{"compound": "α-cristobalite SiO2(101) with 4.9 single silanols per nm²", "system": "band of the Si-O stretch of OH bonded to Ga and Si (one mode per cell) at the reacting site after the step O-SiMe3* + GaMe3 → O-GaMe2* + SiMe4 (earlier: SiMe3(NMe2) binds at O-H and loses NMe2 as HNMe2), 1.6 nm² cell", "method": "PBEsol", "remark": "not checked against measurements; the product may have lower forms", "out-of-plane IR intensity per cell [km/mol]": 44}